Q: What does HSE06-D3//r2SCAN+rVV10 give for acetic acid adsorbed on AlN(10-10), with one NH2 on each top Al and one H on each top N (adsorbed as the whole molecule, 1.08 per square nanometre) (remark: not checked against measurements; at best metastable, as a reacted form is lower in r2SCAN+rVV10)?
A: The adsorption energy, defined as E(adsorbate/surface) − E(surface) − E(free adsorbate) is -0.66 eV.

Task: estimate the transition-state theory on r2SCAN+rVV10 result for one adsorbed Mn atom on an Cu(110) substrate (remark: this method missed its lab check on barriers; the prefactor is assumed, and may be tenfold off).
Answer: exchange rate per path with a surface atom at 25 °C 1.2e+08 s⁻¹, exchange rate per path with a surface atom at 100 °C 8.7e+08 s⁻¹, exchange rate per path with a surface atom at 250 °C 7.9e+09 s⁻¹ and exchange rate per path with a surface atom at 400 °C 2.7e+10 s⁻¹

Task: estimate the ωB97M-V/SMD//B3LYP-D4 with 12 explicit outer waters and a learned potential's vibrations result for the aqueous conversion of [Ca(C6H5O2)(H2O)5]⁺ (capped trigonal prismatic, singlet, ligand bound by 1 phenolic O and 1 phenolic OH, protonated at coordinated phenolic O) to [Ca(C6H5O2)(H2O)6]⁺ (dodecahedral, singlet, ligand bound by 1 phenolic O and 1 phenolic OH, protonated at coordinated phenolic O) (balanced by liquid water; ligand, in any protonation state: catecholate) (remark: not checked against measurements; unsure by about 10 kJ/mol).
Answer: standard Gibbs free energy change at 25 °C 6.0 kJ/mol

Q: What does r2SCAN on HSE06 geometries give for Al_Si–Te_Si in diamond cubic silicon (Fd-3m) (charge 0, spin 1/2, about C3v symmetry, nucleus: Si with 4 Si at 2.36 Å, 4.49 Å from the atom with the most spin, mean of 3 alike) (remark: the cell is far too small for this state; the isotropic part lacks core polarization)?
A: The isotropic part of the ²⁹Si hyperfine tensor is -21.1 MHz and the silicon-29 dipolar hyperfine coupling constant (A∥ − A_iso)/2 is 0.08 MHz.

Task: estimate the GGA-PBEsol result for CaTiO3 perovskite (2 In_Ti + 1 O vacancy per 8 f.u.) (most stable configuration found, fully relaxed, P1 symmetry, pseudocubic a ≤ b ≤ c, clamped single-domain values at 0 K) (remark: the same calculation in r2SCAN+rVV10 missed its lab check; the cell is polar, so this may be a frozen ferroelectric's response; r2SCAN+rVV10 overestimates undoped CaTiO3's permittivity).
Answer: lowest principal static k-value 48.4, second-largest principal static dielectric constant 67.1 and max. principal static k-value 71.7

Task: estimate the r2SCAN meta-GGA result for a Si DB backed by three C atoms near the 4H-SiC(11-20)/SiO2 interface (0.8 Å into the 4H-SiC from interface 2, total charge 0, reaction: Si• + H2 → Si-H + H) (remark: one path at one site in one model; the same calculation in HSE06 missed its lab check).
Answer: asymptotic reaction energy (separated reactants to separated products) 0.98 eV

Task: estimate the DD-r2SCAN result for interstitial Al in α-Al2O3 (R-3c) (net spin 1 μB at charge +2 and 0 μB at charge +1) (remark: one charge is never the lowest (negative U)).
Answer: charge-state transition level (2+/1+) referenced to the VBM 7.46 eV and charge-state transition level (2+/1+) under the CBM 2.69 eV

Task: estimate the BEEF-vdW on rev-vdW-DF2 geometries result for an ordered monolayer of the amine C18H39N (R-NH2 → RNH2*, R = octadecyl) on bare tetragonal SrTiO3(001), SrO-ended (remark: not checked against measurements; a small difference, which magnifies errors).
Answer: ΔE_rxn per additional molecule for a coverage change from 3.30 to 4.95 nm⁻² (exothermic if negative) -1.5 eV

Q: What does rev-vdW-DF2//r2SCAN+rVV10 give for the etch step *Ga + *PH2 + HBr(g) → *Ga-Br + PH3(g) (HBr turning PH2 into PH3; once the site has reacted with 2 HBr) on (110)-oriented GaP with a clean surface (1.25 nm^2 surface supercell) (remark: not checked against measurements; a higher saddle may lie on the way; the saddle covers only a later part of the step; the saddle covers only part of the step)?
A: The reverse barrier from the adsorbed products is 0.67 eV.

Q: What does HSE06 hybrid DFT give for Cl_O–N_O in monoclinic zirconia (P2_1/c) (charge +1, spin 1/2, on the O site with 3 Zr at a mean 2.09 Å and the O site with 3 Zr at a mean 2.09 Å, about C1 symmetry, nucleus: O with 3 Zr at 2.04 to 2.22 Å, 2.77 Å from the atom with the most spin) (remark: this charge is never the stable one)?
A: The ¹⁷O isotropic hyperfine coupling constant is -10.2 MHz, the ¹⁷O anisotropic hfi parameter (A∥ − a)/2 is -5.24 MHz, the ¹⁷O NQCC is -0.82 MHz, the η is 0.86, the N↑ − N↓ in the atom's Voronoi cell is 0.031 electrons and the Ns↑ − Ns↓ in the atom's PAW sphere is 0.001 electrons.

Q: What does HSE06 ΔSCF give for an O atom (bonded to 2 Si at 1.61 Å with an angle of 134°; 2.6 Å from the defect's centre; 1.3 Å into the amorphous SiO2 from the Si/SiO2 interface at the channel's upper face) at interstitial O (charge 0; 0.8 Å into the Si from the Si/SiO2 interface at the channel's upper face) in a stack of film of HfO2 on SiO2-covered Si(001) (remark: atoms' shifts narrowly missed their lab check; one small model of the interface)?
A: The O 1s binding energy shift with respect to the same atom without the defect is 0.17 eV.

Q: What does LAK on r2SCAN geometries give for AlAs (F-43m) with Cd on 3.12% of the Al sites (6.8×10²⁰ cm⁻³) (periodic array of neutral dopants, at the undoped r2SCAN lattice, no spin-orbit coupling) (remark: not checked against measurements)?
A: The energy of the VBM above the Fermi level for the undoped host at the same hole concentration, assuming rigid bands is 0.146 eV and the rigid-band DOS at EF of the host at the same p-type carrier concentration is 6.9e+21 per eV per cm³.

Q: What does LAK with a full core hole on r2SCAN geometries give for an O atom (neighbours Ga at 2.02 Å (which has 5 O), In at 2.11 Å (4 O), In at 2.14 Å (5 O); 2.54 Å from the defect) at an O vacancy (charge 0; the missing O was bonded to 2 In and 2 Ga; nearest metals Ga at 1.6 Å, In at 2.0 Å, In at 2.2 Å, Ga at 2.2 Å and Zn at 3.5 Å) in amorphous In-Ga-Zn oxide (In:Ga:Zn = 2:3:1) (1 eV broadening, energy scale calibrated to ZnO's measured peak) (remark: such values missed their lab check; a learned potential made the glass)?
A: The oxygen K-edge XAS onset (0.25 Mb cross-section threshold) is 530.89 eV, the absorption-weighted mean photon energy ⟨E⟩ at the O K edge from 528 to 548 eV is 538.26 eV, the O K-edge XANES peak energy (peak 1 of 3) is 533.7 eV, the O K-edge XAS peak position (peak 2 of 3) is 539.7 eV and the position of the 3rd of 3 oxygen K-edge X-ray absorption peaks is 545.7 eV.

Q: What does ωB97M-V on a saddle from the learned potential OrbMol-v2 give for the gas-phase oxidative addition of SiH2Cl2 to CoCl2 to form CoH(SiHCl2)Cl2 (remark: not checked against measurements; DFT didn't confirm this saddle)?
A: The transition-state electronic energy relative to the separated reactants (quartet path) is 266.3 kJ/mol.

Q: What does r2SCAN meta-GGA give for Zn2SnO4 (P4122) with 6.25% Ce substitution for Zn (1.5×10²¹ cm⁻³) (periodically repeated neutral dopants, site with 4 O neighbors and point symmetry 2, r2SCAN lattice constants of the pristine host, no SOC) (remark: not checked against measurements)?
A: The Ce contribution to the conduction band minimum is 1.1 % and the minority-minus-majority spin splitting of the conduction band minimum (CBM) is 0.009 eV.

Task: estimate the PBE0-D3(BJ)//ωB97X-D3(BJ) result for the gas-phase protolysis Ir(EtCp)(CO)2 + HI → IrI(CO)2 + EtCpH (EtCpH: 1-ethylcyclopentadiene) (remark: the same calculation in ωB97M-V missed its lab check on transition metals' reaction enthalpies).
Answer: molar reaction enthalpy ΔrH at T = 298 K 75.7 kJ/mol